When antisite sulfur on the arsenic sublattice in anorpiment (arsenic trisulfide) [P-1] (atomic position 2i: 0.19, 0.83, 0.16) is calculated with r2SCAN+rVV10 with HSE06 band edges, the zero-phonon line for electron capture in charge state 0 is 1.46 eV, the relaxation energy for electron capture in charge state 0 is 0.69 eV, the ⟨ħω⟩ (e⁻ capture, initial q = 0) is 21 meV, the classical energy barrier to non-radiative electron capture by the defect in charge state 0 is 0.21 eV, the peak emission energy E_em for electron capture at charge 0 (if radiative) is 0.77 eV and the emission linewidth at 300 K for electron capture by the 0 charge state is 0.46 eV.

When nickel replacing arsenic in silver thioarsenate [Pmn21] is calculated with r2SCAN with HSE06 band edges, the ZPL position for hole capture by a center of charge -1 is 0.93 eV, the structural relaxation energy after a defect of charge -1 captures a hole is 0.11 eV, the E_em (radiative h⁺ capture, initial charge -1) is 0.81 eV and the free-to-bound emission linewidth at 300 K (hole capture in charge state -1) is 0.18 eV.

When potassium replacing barium in Ba3Sn2O7 [I4/mmm] (Wyckoff position 4e at (0, 0, 0.19)) is calculated with r2SCAN with HSE06 band edges (remark: further charges may be stable), the zero-phonon line for electron capture in charge state 0 is 2.77 eV, the relaxation energy for electron capture in charge state 0 is 0.84 eV, the ⟨ħω⟩ (e⁻ capture, initial q = 0) is 47 meV, the lower bound on the HR factor for electron capture at charge 0 is 18.0, the classical energy barrier to non-radiative electron capture by the defect in charge state 0 is 1.10 eV and the peak emission energy E_em for electron capture at charge 0 (if radiative) is 1.92 eV.

We ran r2SCAN+rVV10 with HSE06 band edges on a missing selenium atom in Cd2ZnSe3 [Imm2] (Wyckoff position 2b at (0, 0.5, 0.72)) and found that its zero-phonon line for electron capture in charge state +1 is 1.07 eV, its relaxation energy for electron capture in charge state +1 is 0.79 eV, its ⟨ħω⟩ (e⁻ capture, initial q = +1) is 13 meV, its lower bound on the HR factor for electron capture at charge +1 is 61.7 and its classical energy barrier to non-radiative electron capture by the defect in charge state +1 is 0.02 eV.

We ran r2SCAN with HSE06 band edges on Te on Sb's site in AgNiSbS3 [P212121] and found that its ZPL position for hole capture by a center of charge 0 is 0.99 eV, its structural relaxation energy after a defect of charge 0 captures a hole is 0.14 eV, its mean phonon energy E_ph for capture of a hole by the 0 charge state is 20 meV, its lower bound on the Huang–Rhys factor S for hole capture in charge state 0 is 6.9, its classical energy barrier for hole capture by multiphonon emission at charge 0 is 1.33 eV and its E_em (radiative h⁺ capture, initial charge 0) is 0.86 eV.

When arsenic replacing silicon in silicon diselenide [P21/c] (Wyckoff position 4e at (0.36, 0.2, 0.36)) is calculated with r2SCAN+rVV10 with HSE06 band edges, the ZPL position for hole capture by a center of charge -1 is 1.62 eV, the structural relaxation energy after a defect of charge -1 captures a hole is 0.39 eV, the mean phonon energy E_ph for capture of a hole by the -1 charge state is 28 meV, the classical energy barrier for hole capture by multiphonon emission at charge -1 is 0.96 eV, the E_em (radiative h⁺ capture, initial charge -1) is 1.23 eV and the free-to-bound emission linewidth at 300 K (hole capture in charge state -1) is 0.35 eV.

When a missing oxygen atom in MgTeO4 [P2/c] (4g site at (0.24, 0.12, 0.59)) is calculated with r2SCAN with HSE06 band edges (remark: further charges may be stable), the zero-phonon line for electron capture in charge state +1 is 2.21 eV, the relaxation energy for electron capture in charge state +1 is 1.15 eV, the ⟨ħω⟩ (e⁻ capture, initial q = +1) is 60 meV, the lower bound on the HR factor for electron capture at charge +1 is 19.3, the classical energy barrier to non-radiative electron capture by the defect in charge state +1 is 0.25 eV and the peak emission energy E_em for electron capture at charge +1 (if radiative) is 1.06 eV.

We ran r2SCAN+rVV10 with HSE06 band edges on a missing germanium atom in GeAsSe [Pnna] (Wyckoff site 4c, atomic coordinates 0.25, 0, 0.23) (remark: further charges may be stable) and found that its zero-phonon line for electron capture in charge state 0 is 1.43 eV and its relaxation energy for electron capture in charge state 0 is 1.02 eV.